We ran DFT-r2SCAN on La₅Zn₃ in P4/mmm, #123 and found that its shear modulus is 23.8 GPa, its Young's modulus (Y) is 58.8 GPa, its transverse contraction ratio is 0.24, its density is 6.31 g/cc, its B is 37.0 GPa and its universal anisotropy index A^U is 0.54. We ran DFT-r2SCAN on Rh6Sn3B2Bi2 in P-62m and found that its shear modulus is 61.1 GPa, its Young's modulus (Y) is 162 GPa, its transverse contraction ratio is 0.32, its density is 10.7 g/cc, its B is 151 GPa and its universal anisotropy index A^U is 0.29. We ran DFT-r2SCAN on InHfSbO₆ in P-31c, #163 and found that its shear modulus is 78.3 GPa, its Young's modulus (Y) is 203 GPa, its transverse contraction ratio is 0.30, its density is 7.62 g/cc, its B is 162 GPa and its universal anisotropy index A^U is 0.25. When NbRu₃Al₂ in P4/mmm, #123 is calculated with DFT-r2SCAN, the shear modulus is 120 GPa, the Young's modulus (Y) is 307 GPa, the transverse contraction ratio is 0.28, the density is 8.77 g/cc, the B is 231 GPa and the universal anisotropy index A^U is 0.12. We ran DFT-r2SCAN on Sr₂InSi in Amm2, #38 and found that its shear modulus is 28.2 GPa, its Young's modulus (Y) is 67.6 GPa, its transverse contraction ratio is 0.20, its density is 4.12 g/cc, its B is 37.2 GPa and its universal anisotropy index A^U is 0.12. We ran DFT-r2SCAN on Ti5TaSn2 in I4/mmm and found that its shear modulus is 38.3 GPa, its Young's modulus (Y) is 104 GPa, its transverse contraction ratio is 0.36, its density is 7.54 g/cc, its B is 128 GPa and its universal anisotropy index A^U is 8.7. We ran DFT-r2SCAN on RhV₂S₄ in C2/m, #12 and found that its shear modulus is 60.3 GPa, its Young's modulus (Y) is 149 GPa, its transverse contraction ratio is 0.24, its density is 4.93 g/cc, its B is 94.3 GPa and its universal anisotropy index A^U is 0.21. When C6H6CuIN2O in P21/c is calculated with r2SCAN+rVV10, the shear modulus is 7.2 GPa, the Young's modulus (Y) is 19.2 GPa, the transverse contraction ratio is 0.32, the density is 2.70 g/cc, the B is 17.0 GPa and the universal anisotropy index A^U is 0.92. We ran r2SCAN+rVV10 on RbScPuBr₆ in P-31c, #163 and found that its shear modulus is 4.9 GPa, its Young's modulus (Y) is 13.1 GPa, its transverse contraction ratio is 0.34, its density is 4.27 g/cc, its B is 10.7 GPa and its universal anisotropy index A^U is 4.0. When Zr₂Ir₂In in P4/mbm, #127 is calculated with DFT-r2SCAN, the shear modulus is 60.6 GPa, the Young's modulus (Y) is 162 GPa, the transverse contraction ratio is 0.34, the density is 11.9 g/cc, the B is 168 GPa and the universal anisotropy index A^U is 0.27. When KEuP₄O₁₂ in P2₁, #4 is calculated with DFT-r2SCAN, the shear modulus is 36.8 GPa, the Young's modulus (Y) is 88.7 GPa, the transverse contraction ratio is 0.20, the density is 3.47 g/cc, the B is 49.0 GPa and the universal anisotropy index A^U is 0.37. When HfPtZn in Cmcm is calculated with DFT-r2SCAN, the shear modulus is 59.8 GPa, the Young's modulus (Y) is 161 GPa, the transverse contraction ratio is 0.34, the density is 14.3 g/cc, the B is 172 GPa and the universal anisotropy index A^U is 0.76. When AgInGeO₄ in I-4, #82 is calculated with DFT-r2SCAN, the shear modulus is 12.9 GPa, the Young's modulus (Y) is 36.2 GPa, the transverse contraction ratio is 0.40, the density is 5.20 g/cc, the B is 56.8 GPa and the universal anisotropy index A^U is 1.2. We ran r2SCAN+rVV10 on Cr₂TiTe₆ in C2/m, #12 and found that its shear modulus is 12.7 GPa, its Young's modulus (Y) is 33.7 GPa, its transverse contraction ratio is 0.33, its density is 6.24 g/cc, its B is 31.8 GPa and its universal anisotropy index A^U is 2.1. We ran DFT-r2SCAN on La₄Si₂O₇S₃ in I4₁/amd, #141 and found that its shear modulus is 49.4 GPa, its Young's modulus (Y) is 129 GPa, its transverse contraction ratio is 0.31, its density is 5.10 g/cc, its B is 113 GPa and its universal anisotropy index A^U is 0.37. In the lab, La4Si2O7S3 (I41/amd) shows a density of 5.18 g/cm³ (tetragonal, single crystal, calculated from X-ray cell). When LaCuGa₂Al in I-4m2, #119 is calculated with DFT-r2SCAN, the shear modulus is 54.8 GPa, the Young's modulus (Y) is 136 GPa, the transverse contraction ratio is 0.24, the density is 6.40 g/cc, the B is 87.8 GPa and the universal anisotropy index A^U is 0.15. We ran r2SCAN+rVV10 on Ag₂MnP₂S₆ in C2/c, #15 and found that its shear modulus is 17.9 GPa, its Young's modulus (Y) is 47.0 GPa, its transverse contraction ratio is 0.32, its density is 3.85 g/cc, its B is 35.3 GPa and its universal anisotropy index A^U is 3.7. We ran DFT-r2SCAN on Ca₃Ni₄Al₂ in C2/m, #12 and found that its shear modulus is 28.9 GPa, its Young's modulus (Y) is 76.1 GPa, its transverse contraction ratio is 0.32, its density is 4.01 g/cc, its B is 67.7 GPa and its universal anisotropy index A^U is 0.45. When BaP₂TeO₈ in C2/m, #12 is calculated with DFT-r2SCAN, the shear modulus is 29.8 GPa, the Young's modulus (Y) is 75.9 GPa, the transverse contraction ratio is 0.27, the density is 4.21 g/cc, the B is 47.1 GPa and the universal anisotropy index A^U is 1.6. We ran DFT-r2SCAN on V₂CoIrSi₂ in Pm, #6 and found that its shear modulus is 98.9 GPa, its Young's modulus (Y) is 257 GPa, its transverse contraction ratio is 0.30, its density is 7.92 g/cc, its B is 211 GPa and its universal anisotropy index A^U is 0.17. When NiPdCu₆ in P4/mmm, #123 is calculated with DFT-r2SCAN, the shear modulus is 54.2 GPa, the Young's modulus (Y) is 147 GPa, the transverse contraction ratio is 0.36, the density is 9.64 g/cc, the B is 173 GPa and the universal anisotropy index A^U is 1.6. When Mg4In in I4/m is calculated with DFT-r2SCAN, the shear modulus is 21.4 GPa, the Young's modulus (Y) is 55.0 GPa, the transverse contraction ratio is 0.29, the density is 3.14 g/cc, the B is 43.0 GPa and the universal anisotropy index A^U is 0.13. When Zr₂Mn₂Si₂C in C2/m, #12 is calculated with DFT-r2SCAN, the shear modulus is 103 GPa, the Young's modulus (Y) is 255 GPa, the transverse contraction ratio is 0.23, the density is 6.06 g/cc, the B is 158 GPa and the universal anisotropy index A^U is 0.41. We ran DFT-r2SCAN on Hf₄MnRu₃ in Pmmm, #47 and found that its shear modulus is 103 GPa, its Young's modulus (Y) is 262 GPa, its transverse contraction ratio is 0.28, its density is 13.5 g/cc, its B is 199 GPa and its universal anisotropy index A^U is 0.38.